Task: estimate the RPBE ΔSCF on r2SCAN+rVV10 geometries result for an F atom (in FS; bonded to S) of reacted SF4 (split into FS (on Ru), F (on Al) and 2 × F (on Al and Ru)) on bare RuAl(110) (coverage 1.00 per nm²) (remark: its lab check passed, but had no case like this; other products may be lower).
Answer: F 1s XPS peak position on a Fermi-referenced binding-energy scale calibrated with one measured line 683.59 eV